{"compound": "Tl2Pu3TeO12", "space_group": "P-1", "method": "r²SCAN+U", "volume [Å³/atom]": 19.1}